Q: What does PBEsol give for Al on Ga's site in zinc-blende GaAs (space group F-43m) (neutral)?
A: The d(Al–As) for the 4 closest As atoms is 2.46 Å and the stretching force constant between aluminum and each of its 4 nearest arsenic atoms is 6.0 eV/Å².

Q: What does r2SCAN give for Al on B's site in cubic BAs (space group F-43m) (neutral)?
A: The d(Al–As) for the 4 closest As atoms is 2.30 Å and the stretching force constant between aluminum and each of its 4 nearest arsenic atoms is 12.1 eV/Å².